* SiO2 on Si(110) (model 2), Si dangling bond (backed by three Si, a centre of the Pb family) (charge 0; spin moment 1 μB; 1.2 Å into the Si from the interface; nearest its centre are Si at 0.0 Å, Si at 2.4 Å and Si at 2.4 Å) in a stack: PBEsol on HSE06 geometries (remark: atoms' shifts narrowly missed their lab check; one small model of the interface) initial-state contribution to the defect-induced Si 2p binding-energy shift of an atom 0.0 Å from the defect's center 0.16 eV, initial-state contribution to the defect-induced Si 2p binding-energy shift ΔE$_{B}$ of an individual atom 2.4 Å from the defect center (algebraically lower of 2 distinct shifts at that distance) 0.00 eV, defect-induced ΔE$_{B}$(Si 2p) (initial state, averaged over 2 atoms 2.4 Å from the defect center, higher of 2 distinct values there) 0.06 eV, initial-state contribution to the defect-induced O 1s binding-energy shift of an atom 3.4 Å from the defect's center 0.02 eV, initial-state contribution to the defect-induced O 1s binding-energy shift of an atom 3.5 Å from the defect's center 0.01 eV, initial-state contribution to the defect-induced O 1s binding-energy shift of an atom 3.6 Å from the defect's center 0.00 eV